## MoSb3 in Cmce
r2SCAN+D4 results
ΔEf: 0.0 eV per atom

## magnesium ditantalate (MgTa2O6) in Pbcn, no. 60
r2SCAN results
volumetric mass density: 7.86 g/cm³
energy relative to competing phases: -46 meV per atom
atomisation energy per atom: 6.96 eV per atom